Simulation summary

With ωB97M-V//ωB97X-D3(BJ), we obtain for gaseous ZnMe(OtBu) (name: (tert-butoxo)(methyl)zinc) (remark: not checked against measurements) a vertical ionization potential of 9.12 eV and an IE_ad of 8.70 eV.

With ωB97M-V//ωB97X-D3(BJ), we obtain for gaseous V(O)Me (name: methyloxovanadium) (remark: not checked against measurements) a vertical ionization potential of 8.16 eV, an IE_ad of 7.80 eV, a VEA of 1.05 eV, an AEA of 1.17 eV and a vertical detachment energy of the anion of 1.26 eV.

Calculations on gaseous ClO (name: chlorine monoxide) with B2GP-PLYP-D3(BJ)//ωB97X-D3(BJ) (remark: not checked against measurements) yield a vertical ionization potential of 10.90 eV, a VEA of 2.08 eV and a vertical detachment energy of the anion of 2.38 eV.

With B2GP-PLYP-D3(BJ)//ωB97X-D3(BJ), we obtain for gaseous AuMe(CNMe) (name: methyl(methyl isocyanide)gold) (remark: not checked against measurements) a vertical ionization potential of 8.57 eV, an IE_ad of 8.35 eV, an AEA of -0.01 eV and a vertical detachment energy of the anion of 0.99 eV.

Calculations on gaseous ClNO (name: nitrosyl chloride) with B2GP-PLYP-D3(BJ)//ωB97X-D3(BJ) (remark: not checked against measurements) yield a vertical ionization potential of 11.32 eV, an adiabatic ionization energy (cation is a weakly bound complex of fragments) of 10.47 eV, a VEA of 1.12 eV, an AEA (anion consists of loosely bound fragments) of 2.21 eV and a VDE (fragmented anion, loosely held together) of 3.46 eV.

Calculations on gaseous SnMeBr3 (name: tribromo(methyl)tin) with PBE0-D3(BJ)//ωB97X-D3(BJ) (remark: not checked against measurements) yield a vertical ionization potential of 10.13 eV, an IE_ad of 9.66 eV, a VEA of 0.73 eV, an AEA of 2.00 eV and a vertical detachment energy of the anion of 3.07 eV.

Calculations on gaseous Zn(NEt2) (name: (diethylamido)zinc) with r2SCAN-D4//ωB97X-D3(BJ) (remark: not checked against measurements) yield a vertical ionization potential of 7.17 eV, a VEA of 0.98 eV, an AEA of 1.26 eV and a vertical detachment energy of the anion of 1.60 eV.

Calculations on gaseous ZrCl2(OEt) (name: dichloro(ethoxo)zirconium) with ωB97M-V//ωB97X-D3(BJ) (remark: not checked against measurements) yield a vertical ionization potential of 7.31 eV, an IE_ad of 7.08 eV, a VEA of 0.84 eV, an AEA of 0.94 eV and a vertical detachment energy of the anion of 0.99 eV.

With PBE0-D3(BJ)//ωB97X-D3(BJ), we obtain for gaseous ZnCl(acac) (name: (acetylacetonato)chlorozinc) (remark: not checked against measurements) a vertical ionization potential of 9.12 eV, an IE_ad of 8.72 eV, a VEA of 0.31 eV, an AEA of 0.65 eV and a vertical detachment energy of the anion of 0.97 eV.

With B2GP-PLYP-D3(BJ)//ωB97X-D3(BJ), we obtain for gaseous W(CO)3(PH3) (name: tricarbonyl(phosphine)tungsten) (remark: not checked against measurements) a vertical ionization potential of 7.79 eV, an IE_ad of 7.66 eV, a VEA of 1.39 eV, an AEA of 1.54 eV and a vertical detachment energy of the anion of 1.59 eV.

With r2SCAN-D4//ωB97X-D3(BJ), we obtain for gaseous ScF3 (name: scandium trifluoride) (remark: not checked against measurements) a vertical ionization potential of 13.09 eV, a VEA of 0.88 eV, an AEA of 1.06 eV and a vertical detachment energy of the anion of 1.29 eV.

Calculations on gaseous iPrNH2 (name: isopropylamine) with B2GP-PLYP-D3(BJ)//ωB97X-D3(BJ) yield a vertical ionization potential of 9.40 eV and an IE_ad of 8.63 eV.

Calculations on gaseous B(SH)3 (name: tris(sulfanyl)borane) with r2SCAN-D4//ωB97X-D3(BJ) (remark: not checked against measurements) yield a vertical ionization potential of 9.45 eV and an IE_ad of 9.37 eV.

Calculations on gaseous AlF3(OMe2) (name: (dimethyl ether)trifluoroaluminium) with CCSD(T)//ωB97X-D3(BJ) (remark: not checked against measurements) yield a vertical ionization potential of 12.70 eV and an adiabatic ionization energy (cation is a weakly bound complex of fragments) of 11.14 eV.

Calculations on gaseous Mo(PhEt) (name: (ethylbenzene)molybdenum) with ωB97M-V//ωB97X-D3(BJ) (remark: not checked against measurements) yield a vertical ionization potential of 5.75 eV, an IE_ad of 5.76 eV, a VEA of 0.32 eV, an AEA of 0.38 eV and a vertical detachment energy of the anion of 0.34 eV.

With r2SCAN-D4//ωB97X-D3(BJ), we obtain for gaseous Ir(Me-amd)2 (name: bis(N,N'-dimethylacetamidinato)iridium) (remark: not checked against measurements) a vertical ionization potential of 5.94 eV.